{"compound": "*MoOCl₃ → *MoOCl₂ + *Cl over Mo(111)", "method": "optB88-vdW//rev-vdW-DF2", "remark": "the same calculation in rev-vdW-DF2 missed its lab check; it probably has a faster way to split; no saddle, as the path falls straight to the products; a reactant or product has no intact minimum; further bonds break past the saddle", "apparent activation energy along the proposed path, relative to the reactant in the gas phase [eV]": -6.10}
{"compound": "Si₂H₆(ads) → SiH₃SiH₂(ads) + H(ads) on CoSi₂(110) with mixed Co/Si termination", "method": "rev-vdW-DF2", "remark": "this method missed its lab check; it probably has a faster way to split; no saddle was found on the path; a reactant or product has no intact minimum; further bonds break past the saddle", "apparent activation energy along the proposed path, relative to the reactant in the gas phase [eV]": -0.27}
{"compound": "*SiH₂Cl₂ → *SiH₂Cl + *Cl over Ru(0001)", "method": "r2SCAN+rVV10//rev-vdW-DF2", "remark": "the same calculation in rev-vdW-DF2 missed its lab check; it probably has a faster way to split; no saddle was found on the path; a reactant or product has no intact minimum", "apparent activation energy along the proposed path, relative to the reactant in the gas phase [eV]": -0.52}
{"compound": "reaction Al(CH3CH(CH3)O)(CH3)2* → Al(CH3CH(CH3)O)(CH3)* + CH3* on Al-terminated Al3Ti(110)", "method": "RPBE//rev-vdW-DF2", "remark": "no saddle, as the path falls straight to the products; a reactant or product has no intact minimum", "apparent activation energy along the proposed path, relative to the reactant in the gas phase [eV]": -0.67}
{"compound": "RhCl(PF₃)₂(a) → RhCl(PF₃)(a) + PF₃(a) on chlorine-precovered rhodium (111) at 2.5 Cl nm⁻²", "system": "simulation cell of 1.57 nm² in the surface plane", "method": "rev-vdW-DF2", "remark": "this method missed its lab check on clean surfaces' barriers; no saddle, as the path falls straight to the products", "apparent activation energy along the proposed path, relative to the reactant in the gas phase [eV]": -3.30}
{"compound": "elementary step Al(CH₃)₃* + * → Al(CH₃)₂* + CH₃* on Co(0001)", "method": "RPBE//rev-vdW-DF2", "remark": "it probably has a faster way to split; no saddle, as the path falls straight to the products; a reactant or product has no intact minimum", "apparent activation energy along the proposed path, relative to the reactant in the gas phase [eV]": 0.05}
{"compound": "decomposition of Cl₂* to 2 Cl* on Si-terminated NbSi₂(101̄2)", "method": "r2SCAN+rVV10//rev-vdW-DF2", "remark": "the same calculation in rev-vdW-DF2 missed its lab check; no saddle, as the path falls straight to the products; a reactant or product has no intact minimum", "apparent activation energy along the proposed path, relative to the reactant in the gas phase [eV]": -0.74}
{"compound": "reaction Br2* → 2 Br* on Al-terminated γ-TiAl(110)", "method": "rev-vdW-DF2", "remark": "this method missed its lab check; no saddle, as the path falls straight to the products; a reactant or product has no intact minimum", "apparent activation energy along the proposed path, relative to the reactant in the gas phase [eV]": -3.05}
{"compound": "decomposition of SiBrCl₃* to SiBrCl₂* and Cl* on the Sc/Si-terminated (010) surface of ScSi indexed with c < a < b", "method": "r2SCAN+rVV10//rev-vdW-DF2", "remark": "the same calculation in rev-vdW-DF2 missed its lab check; it probably has a faster way to split; no saddle, as the path falls straight to the products; a reactant or product has no intact minimum", "apparent activation energy along the proposed path, relative to the reactant in the gas phase [eV]": -0.43}
{"compound": "*BH₂I → *BH₂ + *I over Cu(111)", "method": "rev-vdW-DF2", "remark": "this method missed its lab check; no saddle, as the path falls straight to the products; a reactant or product has no intact minimum", "apparent activation energy along the proposed path, relative to the reactant in the gas phase [eV]": -1.41}
{"compound": "Al(CH₃)₃* dissociation to Al(CH₃)₂* and CH₃* on the Al-terminated RuAl(100) surface at a precoverage of 22.3 Ru nm⁻²", "system": "simulation cell of 1.07 nm² in the surface plane", "method": "r2SCAN+rVV10//rev-vdW-DF2", "remark": "the same calculation in rev-vdW-DF2 missed its lab check on clean surfaces' barriers; the program warned about an electronic state; the layer is metastable; no saddle was found on the path", "apparent activation energy along the proposed path, relative to the reactant in the gas phase [eV]": -3.83, "shift in the gas-referenced energy maximum of the proposed path relative to the clean surface [eV]": -3.24}
{"compound": "the reaction Si3H8* → SiH3SiHSiH3* + H* on Si-terminated IrSi(011) (axes b < a < c)", "method": "RPBE//rev-vdW-DF2", "remark": "it probably has a faster way to split; no saddle was found on the path; the top lies below the separated reactants or products", "apparent activation energy along the proposed path, relative to the reactant in the gas phase [eV]": 0.38}
{"compound": "the reaction I2* → 2 I* on Al/Sc-terminated Al3Sc(111)", "method": "r2SCAN+rVV10//rev-vdW-DF2", "remark": "the same calculation in rev-vdW-DF2 missed its lab check; no saddle, as the path falls straight to the products; a reactant or product has no intact minimum", "apparent activation energy along the proposed path, relative to the reactant in the gas phase [eV]": -1.76}
{"compound": "reaction I2* → 2 I* on Ru/Si-terminated CsCl-type RuSi(110)", "method": "r2SCAN+rVV10//rev-vdW-DF2", "remark": "the same calculation in rev-vdW-DF2 missed its lab check; no saddle, as the path falls straight to the products; a reactant or product has no intact minimum", "apparent activation energy along the proposed path, relative to the reactant in the gas phase [eV]": -2.21}
{"compound": "the reaction SiH2(CH3)2* → SiH(CH3)2* + H* on Ir(111)", "method": "RPBE//rev-vdW-DF2", "remark": "it probably has a faster way to split; no saddle, as the path falls straight to the products; a reactant or product has no intact minimum", "apparent activation energy along the proposed path, relative to the reactant in the gas phase [eV]": 0.27}
{"compound": "reaction CuCl* → Cu* + Cl* on Al-terminated θ-CuAl2(001) precovered with 4.1 CH3 per nm²", "system": "simulation cell of 1.46 nm² in the surface plane", "method": "rev-vdW-DF2", "remark": "this method missed its lab check on clean surfaces' barriers; the surface itself rearranges; no saddle, as the path falls straight to the products", "apparent activation energy along the proposed path, relative to the reactant in the gas phase [eV]": -3.22}
{"compound": "decomposition of O₂* to 2 O* on Si-terminated TaSi₂(101̄2)", "method": "r2SCAN+rVV10//rev-vdW-DF2", "remark": "the same calculation in rev-vdW-DF2 missed its lab check; it probably has a faster way to split; no saddle, as the path falls straight to the products; a reactant or product has no intact minimum", "apparent activation energy along the proposed path, relative to the reactant in the gas phase [eV]": -2.70}
{"compound": "reaction I2* → 2 I* on N-terminated ε-TaN(10-11)", "method": "RPBE//rev-vdW-DF2", "remark": "no saddle, as the path falls straight to the products; a reactant or product has no intact minimum", "apparent activation energy along the proposed path, relative to the reactant in the gas phase [eV]": -1.69}
{"compound": "the reaction MoF5* → MoF4* + F* on Si-terminated tetragonal MoSi2(112) precovered with 7.3 H per nm²", "system": "1.24 nm² cell", "method": "RPBE//rev-vdW-DF2", "remark": "the layer rearranges into a higher form than its reference, and a lower one may exist; no saddle, as the path falls straight to the products; further bonds break past the saddle", "apparent activation energy along the proposed path, relative to the reactant in the gas phase [eV]": -0.82}
{"compound": "splitting of chemisorbed Si₂H₆ into adsorbed SiH₃SiH₂ and a hydrogen adatom on Si-terminated Mo₅Si₃(110)", "method": "RPBE//rev-vdW-DF2", "remark": "it probably has a faster way to split; no saddle, as the path falls straight to the products; a reactant or product has no intact minimum", "apparent activation energy along the proposed path, relative to the reactant in the gas phase [eV]": -0.44}
{"compound": "*ZnF₂ → *ZnF + *F over W(110)", "method": "rev-vdW-DF2", "remark": "this method missed its lab check; no saddle, as the path falls straight to the products", "apparent activation energy along the proposed path, relative to the reactant in the gas phase [eV]": -2.67}
{"compound": "AlH(CH₃)Cl(ads) → Al(CH₃)Cl(ads) + H(ads) on IrAl(110) with mixed Al/Ir termination", "method": "rev-vdW-DF2", "remark": "this method missed its lab check; no saddle was found on the path", "apparent activation energy along the proposed path, relative to the reactant in the gas phase [eV]": -2.85}